Formula, Space group, Case, Functional, Remark, Result
ZrNiGe, P4/nmm, "(100) surface, 13.3 Å film", DFT-PBEsol, -, surface energy 2.29 J/m2
Zr8SeS3, Imm2, -, PET-OMAD-S (machine-learned potential), -, enthalpy of formation -1.12 eV atom⁻¹
(11-20) BaTa2O6 surface, "P-31m, #162", slab thickness = 10.7 Å, DFT-PBEsol, -, E_vac − E_VBM 7.14 eV
(100) Ta2Pd4Au3 surface, "C2/m, #12", slab thickness = 8.4 Å, hybrid DFT (HSE06), doubtful: it includes the strain energy of another functional's geometry, surface energy 2.33 J/m2
Sr3Ti2RuO9, "P-3m1, #164", "Ba_Sr defect (site 2 of 2), 1-in-6 replacement", DFT (r2SCAN), -, lattice parameter a 5.551 Å; cell length c 6.806 Å; average of the 12 shortest interatomic distances from the doping site 2.799 Å; volumetric strain based on volume per atom 1.104 %
ordered Mg0.4Zn0.6S, "Imm2, #44", -, HISS, -, calculated min. direct gap 4.179 eV
(10-10) Co2Pd surface, "P-62m, #189", slab thickness = 7.8 Å, HSEsol, "doubtful: the cells may be in different spin or electronic states, so their differences needn't come from the stated change", average DOS within approximately ±0.2 eV of the Fermi level 0.295 states/eV per atom; spin polarization around the Fermi energy -41.47 %; max. atomic spin moment ms 2.209 μ_B
Np2SO, "P4/mmm, #123", -, r2SCAN+SOC, -, average DOS within approximately ±0.4 eV of the Fermi level 1.071 states/eV per atom; max. atomic spin moment ms 3.595 μ_B; largest magnitude of the atomic orbital moment μL 1.550 μ_B
Ti3Pd5, "P4/mmm, #123", "In_Ti defect (next to 10 Pd and 4 Ti), 1-in-12 replacement", DFT (r2SCAN), -, lattice parameter a 3.286 Å; cell length c 11.47 Å; average of the 14 shortest interatomic distances from the doping site 2.959 Å; volumetric strain based on volume per atom 0.867 %
HfPdSi, "Pnma, #62", "Si_Pd[0] defect, periodic cell with 24 atoms", DFT-PBEsol, -, calculated HOMO-LUMO gap 0.000 eV
(110) PdCu2Al surface, "F-43m, #216", slab thickness = 8.3 Å, DFT (r2SCAN), -, calculated Eg 0.00 eV
alpha-Sn, -, "Na_Sn defect, 1-in-32 replacement", AM05, doubtful: it includes the strain energy of another functional's geometry, ΔE_sub 1.63 eV